Simulation summary

- TaSbO<sub>5</sub> (Amm2): PBEsol+U isotropic shear modulus μ (Hill approximation) 55.93 GPa, Hill-averaged Young's modulus 152.2 GPa, maximum zone-centre vibrational frequency of the computational cell 973.8 cm⁻¹, Poisson's ratio (Voigt–Reuss–Hill average) 0.360, speed of sound (longitudinal, polycrystalline) 6.310 km s⁻¹, v<sub>t</sub> (polycrystal) 2.948 km s⁻¹
- CuMnOS (Pm): PET-OMat-S (machine-learned potential) (remark: doubtful) isotropic shear modulus μ (Hill approximation) 20.14 GPa, Hill-averaged Young's modulus 55.55 GPa, maximum zone-centre vibrational frequency of the computational cell 443.7 cm⁻¹, Poisson's ratio (Voigt–Reuss–Hill average) 0.379, speed of sound (longitudinal, polycrystalline) 4.700 km s⁻¹, v<sub>t</sub> (polycrystal) 2.073 km s⁻¹
- HgBiO2 (P63/mmc): SevenNet-l3i5 (machine-learned potential) isotropic shear modulus μ (Hill approximation) 18.12 GPa, Hill-averaged Young's modulus 50.50 GPa, elastic constant C<sub>11</sub> 101.8 GPa, elastic constant C<sub>12</sub> 54.23 GPa, elastic constant C<sub>13</sub> 60.33 GPa, elastic constant C<sub>33</sub> 186.4 GPa
- zinc-blende HfC (F-43m): WC isotropic shear modulus μ (Hill approximation) 23.01 GPa, Hill-averaged Young's modulus 66.02 GPa, elastic constant C<sub>11</sub> 175.3 GPa, elastic constant C<sub>12</sub> 165.5 GPa, elastic constant C<sub>44</sub> 55.35 GPa [measured: HfC (B1 NaCl, Fm-3m): shear modulus 195 GPa (298 K); HfC (Fm-3m): Young's modulus 460 GPa]
- Al<sub>5</sub>GaPAs<sub>5</sub> (P3m1): SevenNet-l3i5 (machine-learned potential) isotropic shear modulus μ (Hill approximation) 21.45 GPa, Hill-averaged Young's modulus 59.10 GPa, elastic constant C<sub>11</sub> 96.90 GPa, elastic constant C<sub>12</sub> 58.69 GPa, elastic constant C<sub>13</sub> 72.74 GPa, elastic constant C<sub>33</sub> 149.2 GPa
- ZnMgNF (P3m1): PBE isotropic shear modulus μ (Hill approximation) 29.59 GPa, Hill-averaged Young's modulus 79.17 GPa, elastic constant C<sub>11</sub> 128.7 GPa, elastic constant C<sub>12</sub> 79.82 GPa, elastic constant C<sub>13</sub> 60.81 GPa, elastic constant C<sub>33</sub> 92.79 GPa
- MgPbSn2O6 (R3): MACE-MPA-0 (machine-learned potential) isotropic shear modulus μ (Hill approximation) 46.54 GPa, Hill-averaged Young's modulus 122.1 GPa, elastic constant C<sub>11</sub> 226.8 GPa, elastic constant C<sub>12</sub> 109.7 GPa, elastic constant C<sub>13</sub> 56.79 GPa, elastic constant C<sub>33</sub> 133.2 GPa
- NiPtFe<sub>6</sub> (P4/mmm): SevenNet-0 (machine-learned potential) (remark: doubtful: it relaxed to a cell whose proportions differ from the given one's by over 8%) isotropic shear modulus μ (Hill approximation) 44.98 GPa, Hill-averaged Young's modulus 127.7 GPa, elastic constant C<sub>11</sub> 372.0 GPa, elastic constant C<sub>12</sub> 162.2 GPa, elastic constant C<sub>13</sub> 254.5 GPa, elastic constant C<sub>33</sub> 291.5 GPa
- Ni<sub>3</sub>RuSi<sub>8</sub> (Cmmm): SevenNet-0 (machine-learned potential) isotropic shear modulus μ (Hill approximation) 14.78 GPa, Hill-averaged Young's modulus 42.81 GPa, Poisson's ratio (Voigt–Reuss–Hill average) 0.449, speed of sound (longitudinal, polycrystalline) 5.604 km s⁻¹, v<sub>t</sub> (polycrystal) 1.713 km s⁻¹, θ<sub>D</sub>^el 242.3 K
- LaLu5Al2O12 (Cm): SevenNet-0 (machine-learned potential) isotropic shear modulus μ (Hill approximation) 59.68 GPa, Hill-averaged Young's modulus 156.7 GPa, Poisson's ratio (Voigt–Reuss–Hill average) 0.313, speed of sound (longitudinal, polycrystalline) 5.199 km s⁻¹, v<sub>t</sub> (polycrystal) 2.715 km s⁻¹, θ<sub>D</sub>^el 385.4 K
- IrFeCeP<sub>2</sub> (I-4m2): PET-OMat-S (machine-learned potential) isotropic shear modulus μ (Hill approximation) 57.81 GPa, Hill-averaged Young's modulus 145.1 GPa, elastic constant C<sub>11</sub> 260.8 GPa, elastic constant C<sub>12</sub> 109.8 GPa, elastic constant C<sub>13</sub> 84.33 GPa, elastic constant C<sub>33</sub> 71.29 GPa
- AlN (Fm-3m): r²SCAN+SOC isotropic shear modulus μ (Hill approximation) 243.3 GPa, Hill-averaged Young's modulus 565.4 GPa, elastic constant C<sub>11</sub> 476.6 GPa, elastic constant C<sub>12</sub> 179.6 GPa, elastic constant C<sub>44</sub> 338.7 GPa [measured: AlN (P63mc): shear modulus 131 GPa, Young's modulus 350 GPa (typical value)]
- ScInN2 (P4/mmm): PBEsol isotropic shear modulus μ (Hill approximation) 120.9 GPa, Hill-averaged Young's modulus 300.3 GPa, elastic constant C<sub>11</sub> 381.4 GPa, elastic constant C<sub>12</sub> 82.39 GPa, elastic constant C<sub>13</sub> 126.8 GPa
- Co2WCrO8 (P2): SevenNet-l3i5 (machine-learned potential) isotropic shear modulus μ (Hill approximation) 73.93 GPa, Hill-averaged Young's modulus 198.7 GPa, Poisson's ratio (Voigt–Reuss–Hill average) 0.344, speed of sound (longitudinal, polycrystalline) 6.776 km s⁻¹, v<sub>t</sub> (polycrystal) 3.305 km s⁻¹, θ<sub>D</sub>^el 515.7 K
- HgAg<sub>2</sub> (P6<sub>3</sub>/mmc): PET-OMAD-S (machine-learned potential) isotropic shear modulus μ (Hill approximation) 14.53 GPa, Hill-averaged Young's modulus 41.47 GPa, ΔE relative to P6/mmm -36.71 meV/atom, Poisson's ratio (Voigt–Reuss–Hill average) 0.427, speed of sound (longitudinal, polycrystalline) 3.009 km s⁻¹, v<sub>t</sub> (polycrystal) 1.072 km s⁻¹
- Ga<sub>3</sub>PAs<sub>2</sub> (Imm2): PET-OMat-S (machine-learned potential) isotropic shear modulus μ (Hill approximation) 41.07 GPa, Hill-averaged Young's modulus 101.4 GPa, Poisson's ratio (Voigt–Reuss–Hill average) 0.235, empirically predicted hardness H<sub>V</sub> 6.201 GPa, speed of sound (longitudinal, polycrystalline) 5.003 km s⁻¹, v<sub>t</sub> (polycrystal) 2.944 km s⁻¹